DFT results

[r2SCAN] HfGe₂–AlGaAs₂(001) interface: interfacial energy per unit area (γ_int) = 0.00979 J/m²
[r2SCAN] Pd2Si on InGaP2(110): interfacial energy per unit area (γ_int) = 0.917 J/m²
[r2SCAN] Ti₅Si₃–InGaP₂(001) interface: interfacial energy per unit area (γ_int) = 0.253 J/m²
[r2SCAN] Ru₂Si–BeTe(110) interface: interfacial energy per unit area (γ_int) = 0.881 J/m²
[r2SCAN] Pd₂Si–AlP(110) interface: interfacial energy per unit area (γ_int) = 1.14 J/m²
[r2SCAN] ZrGe₂–Ga₂AsSb(110) interface: interfacial energy per unit area (γ_int) = 0.575 J/m²
[r2SCAN] CaSi–InGaAs₂(001) interface: interfacial energy per unit area (γ_int) = -0.656 J/m²
[r2SCAN] Ag–SiGe(110) interface: interfacial energy per unit area (γ_int) = 0.878 J/m²
[r2SCAN] α-FeSi₂–ZnTe(001) interface: interfacial energy per unit area (γ_int) = 1.73 J/m²
[r2SCAN] Er–Ga₂AsSb(001) interface: interfacial energy per unit area (γ_int) = -3.44 J/m²
[r2SCAN] Tl on BAs(110): interfacial energy per unit area (γ_int) = 1.10 J/m²
[r2SCAN] Ru–CdSe(0001) interface: interfacial energy per unit area (γ_int) = 1.53 J/m²
[r2SCAN] Mo₃Si–AlP(110) interface: interfacial energy per unit area (γ_int) = 1.55 J/m²
[r2SCAN] PdSi–Ga₂AsSb(001) interface: interfacial energy per unit area (γ_int) = 0.582 J/m²
[r2SCAN] Au–ZnTe(110) interface: interfacial energy per unit area (γ_int) = 0.689 J/m²
[r2SCAN] Li–Si(100) interface: interfacial energy per unit area (γ_int) = -0.246 J/m²
[r2SCAN] In–GaP(100) interface: interfacial energy per unit area (γ_int) = 0.341 J/m²
[r2SCAN] TaGe₂–Si(100) interface: interfacial energy per unit area (γ_int) = 1.14 J/m²
[r2SCAN] TiGe₂–BP(001) interface: interfacial energy per unit area (γ_int) = 1.20 J/m²
[r2SCAN] NiSi₂–Ge(110) interface: interfacial energy per unit area (γ_int) = 0.712 J/m²
[r2SCAN] Cr₃Si–Si(110) interface: interfacial energy per unit area (γ_int) = 1.76 J/m²
[r2SCAN] PdGe on Ge(110): interfacial energy per unit area (γ_int) = 0.921 J/m²
[r2SCAN] Zn–CdSe(000-1) interface: interfacial energy per unit area (γ_int) = 0.0931 J/m²
[r2SCAN] AuAl₂–AlGaAs₂(001) interface: interfacial energy per unit area (γ_int) = 0.974 J/m²